Computed values

V-doped 3C-SiC (F-43m) with 3.12% of the C sites substituted (1.5×10²¹ cm⁻³), neutral dopants in a periodic supercell, lattice constants fixed at the undoped r2SCAN values, 3m site symmetry, without SOC | HSE06 on r2SCAN geometries (remark: not checked against measurements; the valence band edge is ill-defined) | calculated mean E − E_VBM of the second-lowest majority-spin V d level in the gap 1.37 eV | calculated bottom of the second-lowest majority-spin V d level in the gap (above the valence band edge) 1.13 eV | calculated top of the second-lowest majority-spin V d level in the gap (above the valence band edge) 1.50 eV | occupancy of the next-to-lowest majority-spin V d level within the gap 100 % | share on V of the second-lowest majority-spin V d level in the gap 62 %